First-principles data

[PBEsol + Boltzmann transport with a constant mean free path] WNiP (P6̄2m, No. 189), r2SCAN-optimized geometry (remark: the same calculation in r2SCAN missed its lab check): apparent carrier density from the size of the mean Hall coefficient at 295 K = 1.31 ×10²² cm⁻³, Hall mobility at 295 K per nm of mean free path = 3.07 cm²/(V s)
[r2SCAN with spin–orbit coupling + Boltzmann transport with a constant mean free path] BaAs3 (C2/m), r2SCAN structure, axes c < b < a (remark: the same calculation in r2SCAN missed its lab check; without dispersion, so weakly bound layers or chains may lie too far apart; its Fermi surface is small, so slight doping could change this greatly; it has a gap, or nearly one, in some functional, so may be no metal; so anisotropic that a polycrystal's value can lie far from the mean): apparent carrier density from the size of the mean Hall coefficient at 295 K = 0.0209 ×10²² cm⁻³, Hall mobility at 295 K per nm of mean free path = 7.39 cm²/(V s)
[LAK + Boltzmann transport with a constant mean free path] LiLaSn₂ (Cmcm, No. 63), r²SCAN meta-GGA geometry, axes labelled b, a, c from longest to shortest (remark: the same calculation in r2SCAN missed its lab check; so anisotropic that a polycrystal's value can lie far from the mean): apparent carrier density from the size of the mean Hall coefficient at 295 K = 0.401 ×10²² cm⁻³, Hall mobility at 295 K per nm of mean free path = 4.81 cm²/(V s)
[r2SCAN + Boltzmann transport with a constant mean free path] Cu₂SnTe₃ (Imm2, No. 44), DFT-r2SCAN optimised structure, a_0 < c_0 < b_0 (remark: this method missed its lab check; without dispersion, so weakly bound layers or chains may lie too far apart; its Fermi surface is small, so slight doping could change this greatly; it has a gap, or nearly one, in some functional, so may be no metal; the bands' parts of the mean Hall coefficient nearly cancel, so unequal scattering could change even its sign; so anisotropic that a polycrystal's value can lie far from the mean): apparent carrier density from the size of the mean Hall coefficient at 295 K = 0.178 ×10²² cm⁻³, Hall mobility at 295 K per nm of mean free path = 1.44 cm²/(V s)
[r2SCAN with spin–orbit coupling + Boltzmann transport with a constant mean free path] SrRh₆As₄ (P6̄m2, No. 187), r2SCAN-optimized geometry (remark: the same calculation in r2SCAN missed its lab check): apparent carrier density from the size of the mean Hall coefficient at 295 K = 10.4 ×10²² cm⁻³, Hall mobility at 295 K per nm of mean free path = 0.311 cm²/(V s)
[HSE06 + Boltzmann transport with a constant mean free path] LiIr₃ (Imm2, No. 44), DFT-r2SCAN optimised structure, a_0 < c_0 < b_0 (remark: the same calculation in r2SCAN missed its lab check): apparent carrier density from the size of the mean Hall coefficient at 295 K = 4.12 ×10²² cm⁻³, Hall mobility at 295 K per nm of mean free path = 1.91 cm²/(V s)
[HSE06 + Boltzmann transport with a constant mean free path] Na₅Sn₂ (R3̄m, No. 166), r2SCAN-optimized geometry (remark: the same calculation in r2SCAN missed its lab check): apparent carrier density from the size of the mean Hall coefficient at 295 K = 0.854 ×10²² cm⁻³, Hall mobility at 295 K per nm of mean free path = 2.05 cm²/(V s)
[r2SCAN with spin–orbit coupling + Boltzmann transport with a constant mean free path] LuPtGa (Pnma), r2SCAN structure, axes b < a < c (remark: the same calculation in r2SCAN missed its lab check; so anisotropic that a polycrystal's value can lie far from the mean): apparent carrier density from the size of the mean Hall coefficient at 295 K = 13.1 ×10²² cm⁻³, Hall mobility at 295 K per nm of mean free path = 0.302 cm²/(V s)
[r2SCAN + Boltzmann transport with a constant mean free path] CrB-type HfAl (Cmcm, No. 63), DFT-r2SCAN optimised structure, a_0 < c_0 < b_0 (remark: this method missed its lab check; so anisotropic that a polycrystal's value can lie far from the mean): apparent carrier density from the size of the mean Hall coefficient at 295 K = 1.20 ×10²² cm⁻³, Hall mobility at 295 K per nm of mean free path = 4.11 cm²/(V s)
[r2SCAN with spin–orbit coupling + Boltzmann transport with a constant mean free path] D0a TaNi₃, DFT-r2SCAN optimised structure, a_0 < c_0 < b_0 (remark: the same calculation in r2SCAN missed its lab check; so anisotropic that a polycrystal's value can lie far from the mean): apparent carrier density from the size of the mean Hall coefficient at 295 K = 6.29 ×10²² cm⁻³, Hall mobility at 295 K per nm of mean free path = 0.696 cm²/(V s)
[r2SCAN with spin–orbit coupling + Boltzmann transport with a constant mean free path] LuRuB₂ (Pnma, No. 62), relaxed using the r2SCAN functional, b the shortest axis and c the longest (remark: the same calculation in r2SCAN missed its lab check): apparent carrier density from the size of the mean Hall coefficient at 295 K = 1.60 ×10²² cm⁻³, Hall mobility at 295 K per nm of mean free path = 1.62 cm²/(V s)
[r2SCAN + Boltzmann transport with a constant mean free path] Mn5Si3-type Y₅Si₃, r2SCAN-optimized geometry (remark: this method missed its lab check): apparent carrier density from the size of the mean Hall coefficient at 295 K = 0.391 ×10²² cm⁻³, Hall mobility at 295 K per nm of mean free path = 3.84 cm²/(V s)
[PBEsol + Boltzmann transport with a constant mean free path] Mg₅In₂ (Ibam, No. 72), r²SCAN meta-GGA geometry, axes labelled b, a, c from longest to shortest (remark: the same calculation in r2SCAN missed its lab check): apparent carrier density from the size of the mean Hall coefficient at 295 K = 11.4 ×10²² cm⁻³, Hall mobility at 295 K per nm of mean free path = 0.373 cm²/(V s)
[r2SCAN with spin–orbit coupling + Boltzmann transport with a constant mean free path] Ni3Bi2S2 (C2/m), r2SCAN structure, axes c < b < a (remark: the same calculation in r2SCAN missed its lab check): apparent carrier density from the size of the mean Hall coefficient at 295 K = 5.89 ×10²² cm⁻³, Hall mobility at 295 K per nm of mean free path = 0.443 cm²/(V s)
[r2SCAN with spin–orbit coupling + Boltzmann transport with a constant mean free path] Heusler LuNi2Sn (Fm-3m), r2SCAN structure (remark: the same calculation in r2SCAN missed its lab check): apparent carrier density from the size of the mean Hall coefficient at 295 K = 3.64 ×10²² cm⁻³, Hall mobility at 295 K per nm of mean free path = 1.31 cm²/(V s)
[PBEsol + Boltzmann transport with a constant mean free path] rock-salt LaSb, r2SCAN-optimized geometry (remark: the same calculation in r2SCAN missed its lab check; without dispersion, so weakly bound layers or chains may lie too far apart): apparent carrier density from the size of the mean Hall coefficient at 295 K = 0.234 ×10²² cm⁻³, Hall mobility at 295 K per nm of mean free path = 2.24 cm²/(V s)
[HSE06 + Boltzmann transport with a constant mean free path] BaPtSi₃ (I4mm, No. 107), r2SCAN-optimized geometry (remark: the same calculation in r2SCAN missed its lab check): apparent carrier density from the size of the mean Hall coefficient at 295 K = 3.68 ×10²² cm⁻³, Hall mobility at 295 K per nm of mean free path = 1.01 cm²/(V s)
[r2SCAN + Boltzmann transport with a constant mean free path] tetragonal Ni₁₂P₅, r2SCAN-optimized geometry (remark: this method missed its lab check; the bands' parts of the mean Hall coefficient nearly cancel, so unequal scattering could change even its sign): apparent carrier density from the size of the mean Hall coefficient at 295 K = 16.0 ×10²² cm⁻³, Hall mobility at 295 K per nm of mean free path = 0.255 cm²/(V s)
[PBEsol + Boltzmann transport with a constant mean free path] LaNi₂In (Pmma, No. 51), relaxed using the r2SCAN functional, b the shortest axis and c the longest (remark: the same calculation in r2SCAN missed its lab check): apparent carrier density from the size of the mean Hall coefficient at 295 K = 22.3 ×10²² cm⁻³, Hall mobility at 295 K per nm of mean free path = 0.159 cm²/(V s)
[LAK + Boltzmann transport with a constant mean free path] PdSn₃ (Cmce, No. 64), r2SCAN-relaxed structure, b < c < a (remark: the same calculation in r2SCAN missed its lab check): apparent carrier density from the size of the mean Hall coefficient at 295 K = 3.95 ×10²² cm⁻³, Hall mobility at 295 K per nm of mean free path = 0.817 cm²/(V s)
[LAK + Boltzmann transport with a constant mean free path] Sr₃Sn₅ (Cmcm, No. 63), relaxed using the r2SCAN functional, b the shortest axis and c the longest (remark: the same calculation in r2SCAN missed its lab check): apparent carrier density from the size of the mean Hall coefficient at 295 K = 3.81 ×10²² cm⁻³, Hall mobility at 295 K per nm of mean free path = 0.506 cm²/(V s)
[LAK + Boltzmann transport with a constant mean free path] La₇Ir₃ (P6₃mc, No. 186), r2SCAN-optimized geometry (remark: the same calculation in r2SCAN missed its lab check): apparent carrier density from the size of the mean Hall coefficient at 295 K = 1.87 ×10²² cm⁻³, Hall mobility at 295 K per nm of mean free path = 1.18 cm²/(V s)
[PBEsol + Boltzmann transport with a constant mean free path] Li3Tl (Fm-3m), r2SCAN structure (remark: the same calculation in r2SCAN missed its lab check): apparent carrier density from the size of the mean Hall coefficient at 295 K = 10.0 ×10²² cm⁻³, Hall mobility at 295 K per nm of mean free path = 0.602 cm²/(V s)
[HSE06 + Boltzmann transport with a constant mean free path] RhZn (Pm3̄m, No. 221), r2SCAN-optimized geometry (remark: the same calculation in r2SCAN missed its lab check): apparent carrier density from the size of the mean Hall coefficient at 295 K = 4.64 ×10²² cm⁻³, Hall mobility at 295 K per nm of mean free path = 1.84 cm²/(V s)
[r2SCAN + Boltzmann transport with a constant mean free path] L12 Pt3Ga (Pm-3m), r2SCAN structure (remark: this method missed its lab check; the lattice has imaginary phonons at 295 K in one or more functionals): apparent carrier density from the size of the mean Hall coefficient at 295 K = 2.79 ×10²² cm⁻³, Hall mobility at 295 K per nm of mean free path = 2.00 cm²/(V s)
[PBEsol + Boltzmann transport with a constant mean free path] SnTaS₂ (P6₃/mmc, No. 194), r2SCAN-optimized geometry (remark: the same calculation in r2SCAN missed its lab check; may not be converged; so anisotropic that a polycrystal's value can lie far from the mean): apparent carrier density from the size of the mean Hall coefficient at 295 K = 0.850 ×10²² cm⁻³, Hall mobility at 295 K per nm of mean free path = 2.92 cm²/(V s)
[r2SCAN with spin–orbit coupling + Boltzmann transport with a constant mean free path] B2 RuAl, r2SCAN-optimized geometry (remark: the same calculation in r2SCAN missed its lab check): apparent carrier density from the size of the mean Hall coefficient at 295 K = 4.45 ×10²² cm⁻³, Hall mobility at 295 K per nm of mean free path = 2.45 cm²/(V s)
[PBEsol + Boltzmann transport with a constant mean free path] Pd₅HgSe (P4/mmm, No. 123), r2SCAN-optimized geometry (remark: the same calculation in r2SCAN missed its lab check): apparent carrier density from the size of the mean Hall coefficient at 295 K = 2.71 ×10²² cm⁻³, Hall mobility at 295 K per nm of mean free path = 0.844 cm²/(V s)
[HSE06 + Boltzmann transport with a constant mean free path] alpha-V₂C, DFT-r2SCAN optimised structure, a_0 < c_0 < b_0 (remark: the same calculation in r2SCAN missed its lab check): apparent carrier density from the size of the mean Hall coefficient at 295 K = 1.01 ×10²² cm⁻³, Hall mobility at 295 K per nm of mean free path = 2.73 cm²/(V s)
[r2SCAN + Boltzmann transport with a constant mean free path] KAu₄In₆ (P6̄m2, No. 187), r2SCAN-optimized geometry (remark: this method missed its lab check): apparent carrier density from the size of the mean Hall coefficient at 295 K = 1.62 ×10²² cm⁻³, Hall mobility at 295 K per nm of mean free path = 2.17 cm²/(V s)
[HSE06 + Boltzmann transport with a constant mean free path] Hf3Ir5B2 (P4/mbm), r2SCAN structure (remark: the same calculation in r2SCAN missed its lab check; so anisotropic that a polycrystal's value can lie far from the mean; numerically unsure, as it hardly conducts in one direction): apparent carrier density from the size of the mean Hall coefficient at 295 K = 0.137 ×10²² cm⁻³
[HSE06 + Boltzmann transport with a constant mean free path] MoSi2-type Au₂Al, r2SCAN-optimized geometry (remark: the same calculation in r2SCAN missed its lab check; the lattice has imaginary phonons at 295 K in one or more functionals): apparent carrier density from the size of the mean Hall coefficient at 295 K = 3.56 ×10²² cm⁻³, Hall mobility at 295 K per nm of mean free path = 1.58 cm²/(V s)